Compound & Case & Theory & Remark & Result \\
\hline
supported Cu_2 cluster on a single layer of MoS$_{2}$ & lowest-energy non-flat-lying structure & r2SCAN+rVV10 & - & smallest Cu-Cu separation within the cluster 2.22 angstrom; d$_{min}$(S_surf) 2.27 angstrom; net Bader charge of the cluster 0.23 e; net Hirshfeld spin moment of the cluster 0.0 μ_B; cluster adhesion energy referenced to the unrelaxed gas-phase cluster in its supported shape (positive means bound) 1.73 eV \\
Cu_n cluster (n = 5) adsorbed on a 1T-phase HfS$_{2}$ monolayer & lowest-energy non-flat-lying structure & r2SCAN+rVV10 & - & smallest Cu-Cu separation within the cluster 2.33 angstrom; d$_{min}$(S_surf) 2.20 angstrom; net Bader charge of the cluster 1.53 e; net Hirshfeld spin moment of the cluster 0.0 μ_B; cluster adhesion energy referenced to the unrelaxed gas-phase cluster in its supported shape (positive means bound) 6.75 eV \\
Cu_4/θ-TaN(0001)-Ta (clean surface, Ta-terminated) & lowest-energy non-flat-lying structure & DFT-PBEsol & - & smallest Cu-Cu separation within the cluster 2.38 angstrom; d$_{min}$(Ta_surf) 2.53 angstrom; net Bader charge of the cluster -1.13 e; net Hirshfeld spin moment of the cluster 0.0 μ_B; cluster adhesion energy referenced to the unrelaxed gas-phase cluster in its supported shape (positive means bound) 9.72 eV \\
a 6-atom Cu cluster on α-cristobalite SiO2(101) with 4.9 single silanols per nm² & lowest heaped or upright form & r2SCAN+rVV10 & - & smallest Cu-Cu separation within the cluster 2.26 angstrom; d$_{min}$(O_surf) 2.01 angstrom; net Bader charge of the cluster 0.14 e; net Hirshfeld spin moment of the cluster 0.0 μ_B; cluster adhesion energy referenced to the unrelaxed gas-phase cluster in its supported shape (positive means bound) 2.13 eV \\
2-atom Cu cluster on TiN(111), with a full layer of O in the places of the next N, and H on one O in three & lowest-energy non-flat-lying structure & r2SCAN+rVV10 & an idealized termination & smallest Cu-Cu separation within the cluster 2.20 angstrom; d$_{min}$(O_surf) 1.87 angstrom; net Bader charge of the cluster 0.11 e; net Hirshfeld spin moment of the cluster 0.0 μ_B; cluster adhesion energy referenced to the unrelaxed gas-phase cluster in its supported shape (positive means bound) 1.61 eV \\
6-atom Cu cluster on hydroxylated monoclinic HfO2(-111), with 2.3 terminal OH and 2.3 bridging OH per nm² & lowest-energy non-flat-lying structure & r2SCAN+rVV10 & - & smallest Cu-Cu separation within the cluster 2.27 angstrom; d$_{min}$(O_surf) 1.95 angstrom; net Bader charge of the cluster 0.26 e; net Hirshfeld spin moment of the cluster 0.0 μ_B; cluster adhesion energy referenced to the unrelaxed gas-phase cluster in its supported shape (positive means bound) 4.83 eV \\
cluster of 5 Cu atoms on the bare NiAl(110) surface & most stable flat-lying geometry & r2SCAN+rVV10 & - & smallest Cu-Cu separation within the cluster 2.46 angstrom; d$_{min}$(Ni_surf) 2.30 angstrom; net Bader charge of the cluster -1.45 e; net Hirshfeld spin moment of the cluster 0.0 μ_B; cluster adhesion energy referenced to the unrelaxed gas-phase cluster in its supported shape (positive means bound) 9.73 eV \\
Cu_6/β-Mo$_{2}$N(001) (bare surface) & lowest-energy non-flat-lying structure & DFT-PBEsol & the heaped form may be barely stable, or a saddle & smallest Cu-Cu separation within the cluster 2.32 angstrom; d$_{min}$(N_surf) 1.94 angstrom; net Bader charge of the cluster -0.38 e; net Hirshfeld spin moment of the cluster 0.0 μ_B; cluster adhesion energy referenced to the unrelaxed gas-phase cluster in its supported shape (positive means bound) 9.66 eV \\